When Sc4TaN5 (Immm, no. 71) is calculated with DFT (r2SCAN), the magnetic moment is 0.00 Bohr magnetons per atom.

When La2ZnHfO6 (P2_1/c, no. 14) is calculated with hybrid DFT (HSE06), the magnetic moment is 0.00 Bohr magnetons per atom.

When Hg4Cd30Te (P3, no. 143) is calculated with DFT (r2SCAN), the magnetic moment is 0.00 Bohr magnetons per atom.

We ran r2SCANh on In16Mo8O47Se (Pm) and found that its magnetic moment is 0.00 Bohr magnetons per atom.